WC predicts that monoclinic Sr2Pb2S2TeSe [Pm] (remark: doubtful: it includes the strain energy of another functional's geometry) has an energy relative to the composition-weighted average of SrPbSSe and SrPbSTe in their R3m forms of 12.22 meV per atom.